DFT results

Crystal; Space group; Case; Method; Remark; log10 of the vacancy-to-host-atom ratio at which half of the iodine is trapped at 100 °C; log10 of the vacancy-to-host-atom ratio at which half of the iodine is trapped at 400 °C; log10 of the vacancy-to-host-atom ratio at which half of the iodine is trapped at 800 °C
RuAl; Pm-3m; I trapped at a vacancy of Al; r2SCAN meta-GGA; "not checked against measurements; the lowest interstitial has a host atom off its site, which may take a high barrier to reach; the small cell strains the interstitial, raising its energy; the lone vacancy reconstructs, with one Ru atom moved from its own site to a site of Al"; -116.2; -63.5; -39.0
TiSi₂; Fddd; I trapped at a vacancy of Si; RPBE on rescaled r2SCAN geometries; "not checked against measurements; the small cell strains the interstitial, raising its energy"; -61.2; -34.0; -21.4